DFT results

HSE06@PBE run on trigonal In3GaSe3S (P3m1), -1.2% biaxial strain in the (0001) plane finished: theoretical band gap = 1.3 eV
DFT (LDA) run on orthorhombic ordered Hf0.25Zr0.75O2 (Pmm2), +1% biaxial strain in the (100) plane finished: theoretical band gap = 4.0 eV
PBE0@PBE run on monoclinic W4S3Se4Te (Cm), -1.6% uniaxial strain along [010] finished: theoretical band gap = 2.0 eV
HSE06@PBE run on tetragonal ordered Sn0.5Ge0.5O (P4/nmm), +4.5% biaxial strain in the (001) plane finished: theoretical band gap = 2.0 eV